formula, space group, method, remark, heat of formation [eV/atom], expt.
trigonal CdGeN₂, P3m1, MACE-MPA-0 (machine-learned potential), -, 0.24, -
In3AsSb2, P3m1, DFT (PBEsol), -, -0.10, -
W2HfMoSe8, P1, DFT-LDA, doubtful: it includes the strain energy of another functional's geometry, -0.70, -
rhombohedral Au₃SbS₃, R3c, DFT (PBEsol), -, -0.12, -
B20 MnSi, -, DFT (PBEsol), -, -0.57, formation enthalpy = -14.48 kcal/mol (298 K)
TaNbMoWSe8, Pmm2, DFT (PBE), doubtful: it includes the strain energy of another functional's geometry, -0.71, -
rhombohedral SnBiSbTe₄, R3m, rev-vdW-DF2, -, -0.22, -
tetragonal Ta₈BC₃, P422, DFT (PBEsol), -, -0.29, -
tetragonal TiVO₄, I-4m2, DFT (PBE), -, -2.68, -
tetragonal HfO₂, -, WC, doubtful: it includes the strain energy of another functional's geometry, -3.65, HfO2 (phase not stated): formation enthalpy = -1113 kJ/mol (298 K)
Sb4Se3Te3, C2/m, DFT-LDA, doubtful: it includes the strain energy of another functional's geometry, -0.18, -
tetragonal Ta₂Ti₂P₃N, I4/mmm, SevenNet-0 (machine-learned potential), -, -0.99, -
PbSnCl4, Pmn21, DFT (PBE), -, -1.12, -
orthorhombic Sc₂MnS₃, Immm, DFT (PBEsol), not the ground state, -1.49, -
CdZnO2, P3m1, DFT (r2SCAN), doubtful: it includes the strain energy of another functional's geometry, -1.36, -
orthorhombic Mg₆SiGe₂, Immm, MACE-MPA-0+D3(BJ) (machine-learned potential), -, -0.23, -
cubic K₂SiF₆, -, DFT (PBE), -, -3.11, formation enthalpy = -2956 kJ/mol (298 K)
orthorhombic Re₂RuPtSi₂, Pmn2₁, RPBE, doubtful: it includes the strain energy of another functional's geometry, -0.21, -
alpha-SnO, P4/nmm, optB86b-vdW, doubtful: it includes the strain energy of another functional's geometry, -1.47, formation enthalpy = -281 kJ/mol (298 K)
trigonal Mg₂CdZn₃O₆, P31m, WC, doubtful: it includes the strain energy of another functional's geometry, -1.77, -
orthorhombic TiIrO₄, Cmmm, DFT (r2SCAN), -, -2.07, -
orthorhombic PdNiInSb, Pmn2₁, optB88-vdW, doubtful: it includes the strain energy of another functional's geometry, -0.18, -
tetragonal ordered MgSn₀.₅Si₀.₅N₂, I-4, PBE+D3, doubtful: it includes the strain energy of another functional's geometry, -0.77, -
monoclinic Ni₈Al₄Bi₃Sb, Cm, DFT-LDA, -, -0.26, -
monoclinic Sn₃PtSe₈, C2/m, LAK, doubtful: it includes the strain energy of another functional's geometry, -0.36, -
Heusler ScCu₂In, Fm-3m, DFT (PBE), doubtful: it includes the strain energy of another functional's geometry, -0.30, -
BiRuO3, R3c, DFT (PBE), -, -0.93, -
rhombohedral La₂IrAgSb₂, R3m, DFT (PBEsol), doubtful: it includes the strain energy of another functional's geometry, -0.70, -
Al3AsSb2, P3m1, DFT (r2SCAN), doubtful: it includes the strain energy of another functional's geometry, -0.35, -
tetragonal TlInTe₅, I-4, PBE+D3(BJ), -, -0.19, -
orthorhombic YScB₄, Immm, DFT (r2SCAN), doubtful: it includes the strain energy of another functional's geometry, -0.73, -
tetragonal W₂Ni, I4/mmm, DFT (PBE), -, 0.27, -